## NbMo$_{2}$Mn$_{6}$Si$_{3}$ (C2/m)
PBEsol results
heat of formation: -0.3 eV per atom